Calculated properties

CoTa2Se6 (P-1); r²SCAN+rVV10; E_f -0.7 eV atom⁻¹
SrCa4P8 (C2/m), hydrogen interstitial (H_{i}); r²SCAN with HSE06 band edges (remark: further charges may be stable); transition level ε(+1/-1) measured from the VBM 1.36 eV; transition level ε(+1/-1) measured down from the CBM 0.51 eV
ZnInGaO4 (indium gallium zinc oxide) (R3m), antimony-on-zinc substitution (SbZn); r²SCAN with HSE06 band edges (remark: further charges may be stable); full width at half maximum of the emission band at 300 K for hole capture at charge +1 0.56 eV
Sr2LaPtO6(010) slab (P2_1/c), top layer O, then O and Sr; r2SCAN; work function φ 4.8 eV
Ga2SbP (I-42d), phosphorus vacancy (VP); r²SCAN with HSE06 band edges; transition level ε(+1/-1) measured from the VBM 0.42 eV; transition level ε(+1/-1) measured down from the CBM 1.18 eV; transition level ε(-1/-2) measured from the VBM 1.41 eV; transition level ε(-1/-2) measured down from the CBM 0.19 eV; transition level ε(-2/-3) measured from the VBM 1.47 eV; transition level ε(-2/-3) measured down from the CBM 0.13 eV
Sn3GeO8 (Immm), antisite tin on the germanium sublattice (SnGe), in the growth regime where the defect forms most readily; r²SCAN with HSE06 band edges (remark: Its formation energy is below zero at every Fermi level, so either the crystal takes up this defect in bulk, or a competing phase that would limit it isn't listed); defect formation energy of the 0 charge state for E_F at the valence band edge -0.24 eV
SrCa3Te4(221) slab (Cmmm), top layer Ca2Te2, then SrCaTe2, from the bulk band edges; r²SCAN+rVV10; ionization potential 4.8 eV
AgMo6S8 (R-3), (10-11) surface, ending in Ag over S; r2SCAN; work function φ 4.9 eV
Nd2AuP2O(40-3) slab (C2/m), top layer P, then O; r2SCAN; work function φ 3.7 eV
zinc-blende CdTe (F-43m), F on Te's site, in the growth that favours it most; r²SCAN+rVV10 with HSE06 band edges; defect formation energy of the +1 charge state for E_F at the valence band edge 0.56 eV; defect formation energy of the 0 charge state for E_F at the valence band edge 2.02 eV; defect formation energy of the -1 charge state for E_F at the valence band edge 2.84 eV
SrLaMgTaO6 (Pc), Mg vacancy; HSE06; transition level ε(+4/+3) measured from the VBM 0.58 eV; transition level ε(+4/+3) measured down from the CBM 5.22 eV; transition level ε(+3/+2) measured from the VBM 0.94 eV; transition level ε(+3/+2) measured down from the CBM 4.86 eV; transition level ε(+2/-2) measured from the VBM 1.28 eV; transition level ε(+2/-2) measured down from the CBM 4.52 eV
ordered inverse spinel zinc orthostannate(001) slab (P4_122), top layer a half layer of Zn, then ZnSnO4, from the bulk band edges; HSE06; ionization potential 7.3 eV [experiment: Zn2SnO4 (Fd-3m): ionisation energy = 7.94 eV]